DFT results

| compound | space group | theory | formation energy [eV/atom] |
|---|---|---|---|
| Mg₃NH₃ | Pm-3m | DFT (PBEsol) | -0.50 |